Simulation summary

- (111) surface of platinum with 25% of its fcc hollows occupied by oxygen in a 2×2 superstructure, surface Pt atom (bonded to 9 Pt; 1.3 Å below the surface's top heavy atom; one of 4 alike): r²SCAN+rVV10 shortest Pt-Pt bond distance 2.75 angstrom, longest Pt–Pt bond length 2.78 angstrom